| compound | symmetry | system | theory | remark | result |
|---|---|---|---|---|---|
| Zr3S5Se | Cm, monoclinic | - | rVV10 | - | formation enthalpy -1.6 eV/atom |
| BaZrN2 | I-42d, tetragonal | - | PET-OMat-S (machine-learned potential) | without LO-TO splitting | highest Γ-point phonon frequency 762 cm-1 |
| Sr2Mg2PdPtSi4 | C222 | +2.25% biaxial strain in the (100) plane | r²SCAN+SOC | - | average volume per atom 20 Å3/atom |
| CaMn2Si2N | I4/mmm, tetragonal | - | MACE-MPA-0 (machine-learned potential) | not the ground state | single-crystal elastic constant C44 54.82 GPa; Poisson's ratio (Voigt–Reuss–Hill average) 0.359 |